DFT results

r2SCAN+rVV10 gives polar orthorhombic (Pca21) ZrO2 (clamped to the polar phase's (011) plane at +1% biaxial strain, in its own lowest orientation) a Bader charge of Zr (average) of 2.69 e and a Bader charge of O (average) of -1.35 e.